Simulation summary

compound & symmetry & functional & electron MFP at 300 K from r²SCAN [nm] \\
\hline
ScMgIr2 & Fm-3m & phonons alone in r²SCAN, at 300 K & 25.5 \\
HoNbB4 & P6/mmm & phonons alone in r²SCAN, at 300 K & 23.6 \\
ZrTiC2 & R-3m & phonons alone in r²SCAN, at 300 K & 18.5 \\
CoNi3Be4 & Im-3m & phonons alone in r²SCAN, at 300 K & 43.9 \\
Sc6ZrN7 & R-3m & phonons alone in r²SCAN, at 300 K & 15.8 \\
YIn6HfO12 & R-3 & phonons alone in r²SCAN, at 300 K & 17.4 \\
Ge4Te5 & P-3m1 & phonons alone in r²SCAN, at 300 K & 7.2 \\
Hf3RuOs2 & P-3m1 & phonons alone in r²SCAN, at 300 K & 68.6 \\